Simulation summary

α-As2Te3 (space group C2/m), Er_{As} center, 4i lattice site, nearest-neighbour shell of 6 Te atoms, mean separation 2.87 Å by DD-RSH-CAM (remark: this charge state isn't settled) → distance between Er and its nearest neighbor Te in the 0 charge state 3.00 Å, Er dopant offset from the lattice site at q = 0 0.15 Å